bare W(110) vs. methylated a-SiO₂ as a SiOCH model (2.8 nm⁻² Si-CH₃, 1.4 nm⁻² OH), initial uptake of tetrakis(dimethylamido)hafnium after the inhibitor acetic acid (100 Pa; a full layer wherever it stays), 10 Pa precursor partial pressure by transition-state theory on r2SCAN+rVV10 (no better than guessing on published processes) (remark: this method missed its lab check on sticking probabilities; first steps on ideal surfaces, not a film's selectivity; one patch of a glass that a learned potential made; the slab may have a lower form; this approach missed its lab check on selectivity; uptake on SiOCH is rough; uptake on W(110) is rough) → log10 of the uptake rate on W(110) over that on SiOCH (150 °C) -25.8, log10 of the uptake rate on W(110) over that on SiOCH (250 °C) -21.1, log10 of the uptake rate on W(110) over that on SiOCH (350 °C) -17.9